Simulation summary

| Formula | Space group | System | experiment | Theory | Remark | Result |
|---|---|---|---|---|---|---|
| ZnMgSSe (10-10) surface | No. 186 | 6.9 Å thick | - | AM05 | - | electron affinity χ 3.6 eV |
| Ti3S5Te | No. 156 | neutral v_{Ti} defect (site 3 of 3), simulation box of 36 atoms | - | r2SCAN meta-GGA | - | density of states within about 0.4 eV of the Fermi energy 0.268 states/eV per atom |
| Ga4In5Zn (100) surface | No. 12 | 8.4 Å thick | - | r2SCAN+D3(BJ)-ATM | - | workfunction 4.1 eV |
| TiWO4 | No. 109 | - | - | PBEsol+DMFT | - | largest screened d-shell local moment in the paramagnetic phase 0.108 μB; instantaneous d-shell moment (maximum over sites) 1.224 μB; quasiparticle mass renormalization 1.057 |
| TiNb2Se6 | - | As_{Se} defect (next to 1 Nb and 2 Ti) in a sheet, sublattice concentration 1/18 | - | r2SCAN-L | - | workfunction 5.0 eV |
| Au3RhHf2 | No. 99 | neutral Rh_{Au} defect (next to 5 Au and 5 Hf), 24-site supercell, all Δμ = 0 relative to the elemental phases | - | DFT-LDA | doubtful | formation enthalpy -0.4 eV |
| SrMg2Rh | Cmcm | (001) surface, 16.0 Å film | - | DFT (PBEsol) | - | surface energy σ 0.8 J/m2 |
| Au5Pt (010) surface | No. 65 | 6.0 Å thick | - | r2SCAN+SOC | - | workfunction 5.1 eV |
| Nb5WC3 | P3m1 | Zr substituting for W, 1 in 4 | - | r2SCAN meta-GGA | - | substitutional energy -0.9 eV |
| AlZn3Sc4 | No. 166 | neutral v_{Sc} defect (14-fold site), simulation box of 32 atoms | - | vdW-DF3-opt1 | - | density of states within about 0.4 eV of the Fermi energy 0.805 states/eV per atom |
| PdBaS2 | - | film with its surfaces parallel to the (110) planes, approximately 11 Å thick, with Sr on the outermost Ba sites | - | DFT (PBEsol) | - | electron affinity χ 3.3 eV |
| VCoS3 (100) surface | No. 11 | 17.5 Å thick | - | r2SCAN+rVV10 | - | workfunction 5.8 eV |
| chalcopyrite AlCuSe2 | - | - | band gap 2.65 eV (chalcopyrite, 110 K) | HLE17 | - | calculated largest Eg near the Fermi energy 1.977 eV; calculated HOMO-LUMO energy gap ΔEHL 1.977 eV |
| ZnPtHfMg | No. 216 | neutral N_{i} defect, simulation box of 32 atoms | - | r2SCAN meta-GGA | - | greatest distance moved by any host atom 0.411 Å |
| BiCa4Te2I (100) surface | No. 139 | 12.7 Å thick | - | HSE06 hybrid DFT | - | surface energy σ 0.3 J/m2 |
| PdCu8 | I4/mmm | - | - | SevenNet-0 (machine-learned potential) | - | mean atomic volume 12 A^3/atom |
| In2PSb (110) surface | No. 122 | 6.6 Å thick | - | rMS-RPBEl | doubtful: it includes the strain energy of another functional's geometry | surface energy σ 0.4 J/m2 |
| Cu2CoRu (110) surface | No. 123 | 3.5 Å thick | - | HSE06 hybrid DFT | - | workfunction 4.7 eV |
| AgCaGe2 (110) surface | No. 62 | 9.2 Å thick | - | r2SCAN meta-GGA | - | workfunction 4.0 eV |
| pyrochlore Sn2La2O7 | - | - | optical gap 3.93 eV (cubic, hydrothermal powder, 13 nm crystallites, from absorption edge, UV-vis diffuse reflectance) | HISS | - | calculated largest Eg near the Fermi energy 5.595 eV; calculated HOMO-LUMO energy gap ΔEHL 5.595 eV |
| AlTi2HfN | No. 63 | - | - | DFT (PBEsol) | - | θD from the mean sound velocity 528.7 K |
| Pt8Te (001) surface | No. 139 | 7.9 Å thick | - | mBEEF | doubtful: it includes the strain energy of another functional's geometry | surface energy σ 1.6 J/m2 |
| AlCu2Y3 | No. 123 | neutral v_{Y} defect (14-fold site), 24-site supercell, all Δμ = 0 relative to the elemental phases | - | SevenNet-0 (machine-learned potential) | - | formation enthalpy 1.7 eV |
| BiTeO4 | Cc | neutral Te vacancy (3-fold site), 24-atom cell | - | GW (G₀W₀@PBEsol) | doubtful | calculated largest Eg near the Fermi energy 1.248 eV |
| Nb2Hf2CN3 | No. 123 | Zr_{Hf} defect (next to 6 N), sublattice concentration 1/8 | - | DFT (PBEsol) | - | density of states within about 0.4 eV of the Fermi energy 0.402 states/eV per atom |
| BiTaTi2 | - | film with its surfaces parallel to the (110) planes, approximately 12 Å thick, with As on the outermost Bi sites | - | HSE06 hybrid DFT | - | calculated band gap Eg 0.0 eV |
| Mo3Nb | No. 225 | Mn_{Mo} defect (next to 8 Mo), doped with 4.17% manganese | - | vdW-DF-cx | - | density of states within about 0.4 eV of the Fermi energy 0.572 states/eV per atom |
| Cu4AgGd | No. 216 | Mn_{Cu} defect, sublattice concentration 1/16 | - | DFT (PBEsol) | - | density of states within about 0.4 eV of the Fermi energy 0.509 states/eV per atom; spin polarisation in the vicinity of the Fermi level -12.25 %; total spin moment ms of the cell 31.95 μB; highest spin moment of any atom 6.997 μB |
| BaZnP | C2/m | - | - | DFT (PBEsol) | - | formation enthalpy -0.7 eV atom⁻¹ |
| Zn6S4SeTe | No. 8 | - | - | WC | - | calculated largest Eg near the Fermi energy 0.798 eV; calculated HOMO-LUMO energy gap ΔEHL 0.798 eV |
| Bi2Pd4Sr3Sb2 | No. 164 | Sn_{Sb} defect, doped with 25% tin | - | optB88-vdW | - | density of states within about 0.4 eV of the Fermi energy 0.448 states/eV per atom |
| wolframite-type NbScO4 | - | - | - | MACE-MPA-0+D3(BJ) (machine-learned potential) | - | mean atomic volume 12 A^3/atom |